DFT results

HfTaGe(100) surface [P4/nmm], 9.5 Å slab; DFT (PBEsol); surface energy per unit area: 2.5 J/m²
ordered AgGaSe1.5Te0.5 [C2], germanium at the gallium position (GeGa), 1 out of 8; DFT-LDA; calculated E_LUMO − E_HOMO: 0.000 eV
NiBi2O6 [Pnnm]; DFT (PBEsol); electronic DOS in a window of about ±0.4 eV centered on the Fermi energy: 0.295 states/eV per atom
AgIn5S4Se4 [P-42m], zinc at the indium position (ZnIn) (next to 2 S and 2 Se), 1 out of 10; MACE-MPA-0+D3(BJ) (machine-learned potential); substitution energy E_sub: 0.2 eV
ordered InP0.5As0.25Sb0.25(11-20) surface [P3m1], 4.3 Å slab; r2SCAN+SOC (remark: doubtful: it includes the strain energy of another functional's geometry); surface energy per unit area: 0.4 J/m²
ordered Mg0.4Zn0.6S [C2]; MACE-MPA-0+D3(BJ) (machine-learned potential); compression modulus: 71 GPa
ordered Ga1.5Al1.5N2As [P3m1], neutral vacant nitrogen site (VN) (site 4 of 4), pure-element reservoirs, 36-atom supercell; DFT (PBEsol); defect formation energy: 2.5 eV
Rb2NiCl5(100) surface [I4mm], 14.1 Å slab; HSE06 hybrid DFT; IP: 7.6 eV
Sr4AgAu3Bi4 [P-43m]; r2SCAN meta-GGA; Hill-averaged shear modulus GH: 17.92 GPa; E_VRH: 47.77 GPa; mixing energy relative to SrAuBi and SrAgBi in the F-43m structure: 2.271 meV per atom; Poisson's ratio (Hill): 0.333; longitudinal wave velocity of the polycrystalline aggregate: 2.885 km s⁻¹; vt (polycrystal): 1.445 km s⁻¹
ordered Mo1.5W0.5CrPdN [Fmmm]; r2SCAN meta-GGA (remark: doubtful); cell volume per atom: 13 Å³/atom
In8Sn3(100) surface [C2/m], 5.1 Å slab; MACE-MPA-0 (machine-learned potential); surface energy per unit area: 0.4 J/m²
Ta4AlSi [I422]; WC (remark: doubtful: it includes the strain energy of another functional's geometry); formation energy from the elements: -0.4 eV per atom
MnVP2O8F2 [P-1]; DFT (PBEsol); max. atomic spin moment ms: 3.240 Bohr magnetons
MnSe(10-10) surface [P6_3mc], 3.6 Å slab; HSE06 hybrid DFT (remark: not the ground state); surface energy per unit area: 0.3 J/m²
Fe2CoPt3Ni2 [Pmmm], aluminum at the iron position (AlFe), 1 out of 8; r2SCAN meta-GGA; electronic DOS in a window of about ±0.4 eV centered on the Fermi energy: 0.450 states/eV per atom; spin polarization ratio near the Fermi energy: -39.47 %; total spin magnetic moment of the cell: 40.73 Bohr magnetons; max. atomic spin moment ms: 3.370 Bohr magnetons
Rh2Ga2Ge [P-3m1], (10-10) surface, 10.7 Å film; DFT (PBEsol); surface energy per unit area: 1.6 J/m²
RbCrS2O8 [P-3], hydrogen at the oxygen position (HO) (4-fold site), 1 out of 24; HSE06 hybrid DFT; calculated maximum gap around the Fermi energy: 3.555 eV; calculated E_LUMO − E_HOMO: 0.000 eV; total spin magnetic moment of the cell: 10 Bohr magnetons; max. atomic spin moment ms: 3.160 Bohr magnetons
ZrTi2N3 [P-3m1]; r2SCAN+D3(BJ)-ATM; electronic DOS in a window of about ±0.4 eV centered on the Fermi energy: 0.378 states/eV per atom
Ti4Bi3Sb [R3]; DFT-LDA (remark: doubtful: it includes the strain energy of another functional's geometry); mixing energy relative to TiBi and TiSb in the P213 structure: 6.250 meV per atom
Sc2FeAg(110) surface [P4/mmm], 8.8 Å slab; HISS+SOC (remark: doubtful); calculated bandgap: 0.0 eV
RbO4I(001) surface [I4_1/a], 12.9 Å slab; SCAN; IP: 8.1 eV
Se2Te [C2]; HSE06 hybrid DFT; calculated bandgap: 0.8 eV
Ge4SSe3, Te substituting for Se (site 1 of 2) in a sheet, 8.33% Te; HSEsol; conduction band minimum below the vacuum level: 3.1 eV
InGa3Se4 [Cm], sheet, 2 layers; HSE06+D3; calculated minimum vertical band gap: 2.262 eV